Within DFT (PBEsol), antipolar orthorhombic (Pbca) ZrO2 with B on 12.5% of the cation sites and compensating vacancies on 3.12% of the O sites (stress-free, one quasi-random Zr28B4O62 cell) (remark: not checked against measurements) is found to have a shortest pseudocubic lattice parameter of 5.030 Å, an intermediate pseudocubic lattice parameter of 5.103 Å and a longest edge of the pseudocubic cell of 5.213 Å.